Computed values

PBEsol gives Ru2LaAs2 in I4/mmm a ρ0 × λ (∥ c) of 9.626 10⁻¹⁶ Ω m².
PBEsol gives CuAl2-type In2Cu in I4/mcm a ρ0 × λ (∥ c) of 7.900 10⁻¹⁶ Ω m².
PBEsol gives Pd2LaGe2 in I4/mmm a ρ0 × λ (∥ c) of 8.727 10⁻¹⁶ Ω m².
PBEsol gives PdLi2H2 in I4/mmm a ρ0 × λ (∥ c) of 271.9 10⁻¹⁶ Ω m².
PBEsol predicts that YNi2Ge2 in I4/mmm has a ρ0 × λ (∥ c) of 9.254 10⁻¹⁶ Ω m².
PBE gives LaAl2Ga2 in P-3m1 a ρ0 × λ (∥ c) of 15.17 10⁻¹⁶ Ω m².
PBEsol predicts that WVTaC2 in R3m has a ρ0 × λ (∥ c) of 6.436 10⁻¹⁶ Ω m².
PBE predicts that TiNb2CN2 in I4mm has a ρ0 × λ (∥ c) of 23.69 10⁻¹⁶ Ω m².
PBEsol gives hcp Y in P63/mmc a ρ0 × λ (∥ c) of 6.172 10⁻¹⁶ Ω m².
PBE+D3(BJ) predicts that MoTaSe2Te2 in P3m1 has a ρ0 × λ (∥ c) of 565.1 10⁻¹⁶ Ω m².
rev-vdW-DF2 gives 1T-PdSe2 (remark: doubtful) a ρ0 × λ (∥ c) of 15.41 10⁻¹⁶ Ω m².
PBEsol predicts that Ni2LaSi2 in I4/mmm has a ρ0 × λ (∥ c) of 9.476 10⁻¹⁶ Ω m².